Computed values

optB88-vdW//rev-vdW-DF2 run on surface-bound C2H6 on PtSi (011) in the b < a < c axis setting, Si-terminated (remark: the same calculation in rev-vdW-DF2 missed its lab check) finished: ΔE_ads (negative for stable adsorption) = -0.31 eV, formation energy (reference species: CH4(g), H2(g)) = 0.41 eV
r²SCAN+rVV10 run on YF3 (010), ligand transfer F* + Al(CH3)3 → CH3* + AlF(CH3)2, which hands CH3 to a top Y atom (originally bonded to 8 F), cell area 1.66 nm² (remark: the saddle may be that of another motion) finished: ΔZPE of activation from the adsorbed state = -0.01 eV, change in zero-point energy from the separated reactants to the transition state = 0.05 eV
PBE0-D3(BJ) run on the gas-phase reaction YCp3(NH3) → YCp3 + NH3 (remark: not checked against measurements) finished: enthalpy of bond dissociation at 298 K = 73.9 kJ mol⁻¹, entropy of reaction, ΔS_rxn (T = 298 K, P = 1 bar) = 137 J/(mol K)
r2SCAN run on amorphous In-Ga-Zn oxide (In:Ga:Zn = 1:1:4), Zn atom (bonded to 4 O at 1.93 to 2.03 Å), defect-free, quenched sample 4 (remark: such values missed their lab check; a learned potential made the glass) finished: zinc-67 quadrupolar coupling C_Q = -13.1 MHz, quadrupole asymmetry parameter η = 0.82
transition-state theory on RPBE//r²SCAN+rVV10 run on 2×1-reconstructed Si(001), otherwise H-terminated, reaction SiCl4(g) → SiCl3* + Cl* (dissociative adsorption) at the two atoms of one dimer (bare Ge and bare Ge), surface supercell of 2.36 nm² (remark: r2SCAN+rVV10 missed its lab check on barriers) finished: log10 of the number of barrier crossings per second per free site from the gas at 1 Torr, 400 °C = -6.0, log10 of the number of barrier crossings per second per free site from the gas at 1 Torr, 600 °C = -4.2, log10 of the number of barrier crossings per second per free site from the gas at 1 Torr, 800 °C = -3.1, log10 of the number of barrier crossings per second per free site from the gas at 1 Torr, 1000 °C = -2.2
harmonic transition-state theory on RPBE//rev-vdW-DF2 run on reaction H2* + Cl* → HCl* + H* on Al-terminated θ-CuAl2(001) finished: common logarithm of the rate constant of the forward reaction in s⁻¹ per site, at 200 °C and unit coverages = -6.4, common logarithm of the rate constant of the forward reaction in s⁻¹ per site, at 300 °C and unit coverages = -3.7, common logarithm of the rate constant of the forward reaction in s⁻¹ per site, at 400 °C and unit coverages = -1.8, log10(k_rev/s⁻¹) at 300 °C, per site at unit coverages = 9.9
RPBE//rev-vdW-DF2 run on (CH3)2NNH2* → N(CH3)2* + NH2* on N/Ti-terminated TiN(100) finished: activation barrier relative to the adsorbed reactant = 0.43 eV, E_TS relative to the gas-phase reactant = 0.40 eV
HSE06-D3(BJ)//r²SCAN+rVV10 run on amorphous Si3N4 with surface densities of 4.3 NH2 and 4.3 NH per nm², reaction [C5H7O2]* + Hf(OtBu)4 → OtBu* + [C5H7O2]Hf(OtBu)3 (Hf(OtBu)4 = tetrakis(tert-butoxo)hafnium) at a full inhibitor layer of acetylacetone (enol) (bound by Hacac + NH2* → C5H7O2* + NH3; 3.4 per nm²), less one molecule per cell,, supercell area of 1.16 nm² (remark: not checked against measurements; from a constrained structure, not a true saddle; its edge-sharing tetrahedra may be unusually reactive; one patch of a glass that a learned potential made; the slab has a lower form) finished: ΔE‡ relative to the separated reactants = 3.99 eV
rev-vdW-DF2//r²SCAN+rVV10 run on a-SiO2 (4.1 OH/nm²), reaction Mo(CO)6 → Mo(CO)5* + CO at a full inhibitor layer of 2,2,6,6-tetramethyl-3,5-heptanedione (enol) (bound by Hthd + OH* → C11H19O2* + H2O; 1.4 per nm²), less one molecule per cell,, supercell area of 1.45 nm² (remark: not checked against measurements; from a constrained structure, not a true saddle; one patch of a glass that a learned potential made; the slab has a lower form) finished: ΔE‡ relative to the separated reactants = 0.73 eV, transition-state energy relative to the adsorbed state = 1.42 eV, transition-state energy difference between the inhibited and uninhibited surfaces (inhibited − uninhibited, each at its best site) = 0.20 eV
PBE0-D3(BJ)//ωB97X-D3(BJ) run on the gas-phase abstraction SiH(N(CH3)2)3 + H → Si(N(CH3)2)3 + H2 finished: reaction enthalpy ΔH_r (298 K) = -40.6 kJ mol⁻¹
HSE06 run on wz-GaN with a cation-site Y concentration of 25%, zero stress, single Ga36Y12N48 SQS, monodomain state (remark: the same calculation in r2SCAN+rVV10 missed its lab check) finished: piezo coefficient d33 = 10.9 pm/V, piezo coefficient d31 = -4.7 pm/V, piezo coefficient d15 = -4.5 pm/V, film piezoelectric modulus d33,f under substrate clamping, along c = 6.57 pm/V
r²SCAN-D4//PBE0-D3(BJ) run on gas-phase reaction InMe2(NHMe) → InHMe2 + HN=CH2 (remark: not checked against measurements; the saddle lies below the separated products) finished: single-step barrier height in enthalpy at 298 K = 124.8 kJ mol⁻¹
r2SCAN run on 4H-SiC in P63mc, O on C's site next to interstitial H, 4H polytype, charge +1, on the C site with 4 Si at 1.88 to 1.90 Å (remark: such values missed their lab check) finished: initial-state C 1s core-level shift (CLS, binding-energy scale) from pristine bulk for one atom in the shell 3.2 Å from the defect center, higher in value of the shell's 2 site classes = 0.66 eV, C 1s XPS binding energy shift from the pristine host (initial-state approximation, one atom 3.4 Å away from the defect center) = 0.27 eV, C 1s XPS binding energy shift from the pristine host (initial-state approximation, one atom 3.5 Å away from the defect center) = 0.33 eV
harmonic transition-state theory on r²SCAN+rVV10//rev-vdW-DF2 run on surface reaction SiH4(ads) + Cl(ads) → SiH3(ads) + HCl(ads) on Rh(111) bearing 6.0 preadsorbed Cl per nm², A = 1.01 nm² (remark: the same calculation in rev-vdW-DF2 missed its lab check on clean surfaces' barriers; a pose with a barely broken bond is lower; an adsorbed state may be short-lived; it may split as it lands; the slab's lower magnetic state isn't used) finished: common logarithm of the rate constant of the forward reaction in s⁻¹ per site, at 200 °C and unit coverages = 5.8, common logarithm of the rate constant of the forward reaction in s⁻¹ per site, at 300 °C and unit coverages = 7.2, common logarithm of the rate constant of the forward reaction in s⁻¹ per site, at 400 °C and unit coverages = 8.1
r2SCAN run on substitutional nitrogen impurity (N_O) in an amorphous oxide of In and Zn in the atomic ratio 1:5, O site with Zn–O = 1.94 Å and In–O = 2.09, 2.25 Å before defect formation (remark: a learned potential made the glass; not checked against measurements, and a related check on crystals missed; the RPA puts such levels lower in energy; one site in one model; may include the glass's own relaxation) finished: (+/−) defect level below the bottom of the conduction band = 0.14 eV
HSE06 on r²SCAN geometries run on amorphous phase of InGaZnO4 (270 K/ps quench), Ga atom (bonded to 4 O; 3.93 Å from the defect) at interstitial H (charge +1; as a hydroxyl; nearest metals Zn at 2.3 Å, Zn at 2.4 Å, Ga at 2.5 Å, Ga at 2.8 Å and In at 3.2 Å) (remark: such values missed their lab check; a learned potential made the glass) finished: quadrupole interaction constant C_Q of the ⁷¹Ga nucleus = -22.7 MHz
scalar-relativistic r²SCAN run on an isolated pair of neutral In and Os atoms, lowest electronic state found, classical scattering by the repulsive part of the potential, by centre-of-mass energy (remark: not checked against measurements) finished: momentum transfer cross-section σ_mt at a collision energy of 100 eV = 5.51 Å², momentum transfer cross-section σ_mt at a collision energy of 300 eV = 3.59 Å², momentum transfer cross-section σ_mt at a collision energy of 1000 eV = 2.08 Å², momentum transfer cross-section σ_mt at a collision energy of 3000 eV = 1.18 Å²
LAK on r²SCAN geometries run on amorphous 1:3:6 indium-gallium-zinc oxide, O atom (bonded to 4 Zn; 3.68 Å from the defect) at an O vacancy (charge 0; the missing O was bonded to 1 Ga and 3 Zn; nearest metals Ga at 1.6 Å, Zn at 1.6 Å, Zn at 1.9 Å, Zn at 2.5 Å and Zn at 3.3 Å) (remark: such values missed their lab check; a learned potential made the glass) finished: oxygen-17 quadrupolar coupling C_Q = 2.19 MHz
HSE06-D3(BJ)//r²SCAN+rVV10 run on a-Ta2O5 (4.7 OH/nm²), reaction O-H* + MoCl5 → O-MoCl4* + HCl at a full inhibitor layer of butanethiol (bound by BuSH + OH* → C4H9S* + H2O; 3.1 per nm²), supercell area of 1.27 nm² (remark: not checked against measurements; from a constrained structure, not a true saddle; one patch of a glass that a learned potential made; the reference layer relaxed to a lower form; the slab has a lower form) finished: transition-state energy relative to the adsorbed state = 0.52 eV
r²SCAN + transition-state theory run on O-vacancy defect in a-In-Ga-Zn-O of metal composition In:Ga:Zn = 10:1:1 (atomic), averaged over sites (remark: a learned potential made the glass; not checked against measurements) finished: common logarithm of the vacancy jump frequency in s⁻¹ over the lowest barrier, charge state +2, at 100 °C = 6.9, common logarithm of the vacancy jump frequency in s⁻¹ over the lowest barrier, charge state +2, at 250 °C = 8.7, common logarithm of the vacancy jump frequency in s⁻¹ over the lowest barrier, charge state +2, at 400 °C = 9.6
HSE06 on r²SCAN geometries run on amorphous 4:2:3 indium-gallium-zinc oxide, O atom (bonded to 1 In, 2 Ga and 1 Zn; 2.95 Å from the defect) at interstitial H (charge -1; as a hydroxyl; nearest metals Ga at 2.4 Å, Zn at 2.6 Å, Zn at 2.8 Å, In at 2.9 Å and Ga at 3.0 Å) (remark: such values missed their lab check; a learned potential made the glass; metals trap two of the electrons, and in HSE06 such forms are almost never as stable as charge +1; the sign means little, as η is near 1) finished: oxygen-17 quadrupolar coupling C_Q = 3.07 MHz
DD-PBE0 on HSE06 geometries run on HfZrO4 in Pc, N on O's site, polar orthorhombic phase, Hf and Zr in alternate (001) planes, charge +2, spin 1/2, on the O site with 2 Hf and 1 Zr at a mean 2.11 Å, about C1 symmetry, nucleus: O with 2 Hf at 2.12 to 2.28 Å and 2 Zr at 2.16 to 2.20 Å, 2.52 Å from the atom with the most spin finished: a_iso(¹⁷O) = -5.28 MHz, anisotropic ¹⁷O hyperfine coupling constant b (A∥ = a + 2b) = -2.54 MHz, C_Q(¹⁷O) = -1.50 MHz, net unpaired spin inside the atomic Voronoi polyhedron = 0.013 electrons
transition-state theory on r²SCAN-D4//PBE0-D3(BJ) run on gas-phase reaction Bi(OiPr)3 + H2O → Bi(OH)(OiPr)2 + iPrOH (remark: not checked against measurements; the saddle lies below the separated products; the barrier from the reactants' complex may be much higher) finished: log10(k′/s⁻¹), with k′ the pseudo-first-order rate constant at 100 Pa co-reactant and 200 °C = 1.9, log10(k′/s⁻¹), with k′ the pseudo-first-order rate constant at 100 Pa co-reactant and 300 °C = 2.0, log10(k′/s⁻¹), with k′ the pseudo-first-order rate constant at 100 Pa co-reactant and 400 °C = 2.1
binary-encounter-Bethe (BEB) theory on Hartree-Fock orbitals with an ωB97M-V threshold run on gaseous RuO2Br, name: bromodioxoruthenium (remark: not checked against measurements; Hartree-Fock's electronic state may differ from DFT's) finished: ⟨σ_ion v⟩ for Maxwellian electrons at kT_e = 2 eV = 2e-16 m³/s, ⟨σ_ion v⟩ for Maxwellian electrons at kT_e = 3 eV = 1.8e-15 m³/s, ⟨σ_ion v⟩ for Maxwellian electrons at kT_e = 5 eV = 1.2e-14 m³/s, ⟨σ_ion v⟩ for Maxwellian electrons at kT_e = 10 eV = 6.5e-14 m³/s
r2SCAN run on tetragonal (P42/nmc) Hf0.5Zr0.5O2 with Y on 12.5% of the cation sites, Ce on 6.25% of the cation sites and compensating vacancies on 3.12% of the O sites, stress-free, one quasi-random Hf13Zr13Y4Ce2O62 cell (remark: not checked against measurements; the tetragonal cell is distorted, and is tetragonal only on average; nearer to cubic than to tetragonal) finished: calculated energy gap (counting any defect levels) = 2.14 eV
harmonic transition-state theory on r²SCAN+rVV10//rev-vdW-DF2 run on the reaction SiH4* + I* → SiH3* + HI* on Si-terminated Mo3Si(110) (remark: the same calculation in rev-vdW-DF2 missed its lab check on barriers) finished: common logarithm of the rate constant of the forward reaction in s⁻¹ per site, at 200 °C and unit coverages = -3.9, common logarithm of the rate constant of the forward reaction in s⁻¹ per site, at 300 °C and unit coverages = -0.7, common logarithm of the rate constant of the forward reaction in s⁻¹ per site, at 400 °C and unit coverages = 1.6, log10(k_rev/s⁻¹) at 300 °C, per site at unit coverages = 7.8
transition-state theory on rev-vdW-DF2//r²SCAN+rVV10 run on clean copper (111) surface, dichlorobis(cyclopentadienyl)hafnium adsorbed on a full inhibitor layer of acetylacetone (enol) (bound by Hacac → C5H7O2* + ½ H2; 2.7 per nm²), less one molecule per cell,, supercell area of 1.48 nm² (remark: not checked against measurements; the inhibitors move aside, over an unknown barrier; with estimated vibrations) finished: molecular desorption activation energy from the local Arrhenius slope at 250 °C = 0.72 eV, log10(k_des/s⁻¹) for molecular desorption at 150 °C = 9.0, log10(k_des/s⁻¹) for molecular desorption at 250 °C = 10.7, log10(k_des/s⁻¹) for molecular desorption at 350 °C = 11.8
harmonic transition-state theory on rev-vdW-DF2 run on CH_ad → C_ad + H_ad on the (110) surface of Mo (remark: this method missed its lab check on barriers) finished: 200 °C forward rate constant, log10(k/s⁻¹) = 2.3, 300 °C forward rate constant, log10(k/s⁻¹) = 4.2, 400 °C forward rate constant, log10(k/s⁻¹) = 5.5, log10(k_rev/s⁻¹) at 300 °C, per site at unit coverages = 3.6
DD-RSH-CAM run on wurtzite AlN, point defect P_{Al} finished: shortest P–N bond length, q = +2 = 1.68 Å, phosphorus displacement from the lattice site in the +2 charge state = 0.01 Å, shortest P–N bond length, q = 0 = 1.76 Å, phosphorus displacement from the lattice site in the 0 charge state = 0.09 Å, shortest P–N bond length, q = -2 = 1.82 Å, phosphorus displacement from the lattice site in the -2 charge state = 0.58 Å
ωB97M-V/SMD//B3LYP-D4 run on second transition state in the aqueous cleavage of the Si-O bond of Si(OH)3-OSiH3 (a cluster model of SiO2) by water (helped by ethylenediamine), 3 further explicit waters, etchant at 1 mol/L, associative path; at this point: Si-O breaks finished: Wiberg bond order between the central Si and the leaving O = 0.26, IAO charge on the central Si atom = 1.87 e, intrinsic atomic orbital (IAO) charge of the departing oxygen = -1.03 e
DD-PBE0 run on F_i in a-Ga-Zn-O (Ga:Zn = 5:1), fluoride site at q = -1, F–Ga bond lengths 1.98 and 2.06 Å, Fermi level at the CBM, referenced to ½F2 (remark: a learned potential made the glass; not checked against measurements; one site in one model) finished: formation energy of the defect in the -1 charge state = -3.89 eV
r²SCAN+rVV10 run on tetragonal P42/nmc HfO2 with Sc and Ta substituting 12.5% and 12.5% of the cations, respectively, fully relaxed, single Hf24Sc4Ta4O64 SQS (remark: this method missed its lab check; the tetragonal cell is distorted, and is tetragonal only on average) finished: relative energy (polar Pca2_1 phase = 0) = 67.4 meV per formula unit